DFT results

r²SCAN+rVV10 predicts that Rh5Te8 [P-3m1] has a heat of formation of -0.43 eV atom⁻¹.